At the MACE-MPA-0+D3(BJ) (machine-learned potential) level, Bi2S2Se (space group R-3m) shows a single-crystal elastic constant C44 of 15.48 GPa and a Poisson's ratio (Hill) of 0.272.
At the r2SCAN+D3(BJ)-ATM level, a two-dimensional structure of monoclinic SnPt₂O₆ (space group C2/m) (2 layers) (remark: doubtful) shows an average electron effective mass of 1.08 m_0.
At the PET-OMat-S (machine-learned potential) level, monoclinic LaY₃Co₂In₂ (space group Cm) shows an isotropic aggregate V_S of 1.916 km/s and a θ_D from the mean sound velocity of 218.7 K.
According to PBEsol, the (100) face of orthorhombic LiCe₂O₃H (space group Immm) (5.2 Å film) has a slab thickness between the outermost nuclei of 4.386 angstrom and a shortest interatomic distance d_min of 1.839 angstrom.
According to PET-MAD-S 1.6 (machine-learned potential), monoclinic Na₃LiCu₂As₂ (space group Pm) has an E_form of -0.5 eV/atom.
According to HISS, the (112̄0) face of rhombohedral Mg₂CdZnTe₄ (space group R3m) (11.2 Å film) has an electron affinity (EA) of 3.2 eV.
According to r2SCAN, a neutral native silver interstitial (Agᵢ) in rhombohedral Ag₃VS₃Se (space group R3m) (32-atom cell) has a net spin magnetic moment per cell of 1 μ_B and a highest spin magnetic moment among all atomic sites of 0.613 μ_B.
At the HSEsol level, tetragonal NbVO₅ (space group P4/nmm) shows a calculated direct gap E_g,dir of 3.057 eV.